First-principles data

Compound	Space group	System	Method	Remark	Result
strontium magnesium fluoride	Cmc21, no. 36	La_Sr defect	r2SCAN with HSE06 band edges	further charges may be stable	number of unpaired electrons in the +1 charge state 0.00; number of unpaired electrons in the 0 charge state 1
antiperovskite Ti3AlC	-	(1 1 1) facet, C termination above Ti3Al	r2SCAN meta-GGA	-	work function Φ 5.3 eV
anti-bixbyite magnesium nitride	-	Vac_Mg^{×} defect, Mg-rich	r2SCAN meta-GGA	-	E_form 5.4 eV
Cu6Zn3Sn3Se4S8	Cm	(010) surface, ending in Cu4S4 (out of Cu6S6) over Zn3Sn3Se4S2, from the bulk band edges	HSE06 hybrid DFT	-	electron affinity (EA) 4.9 eV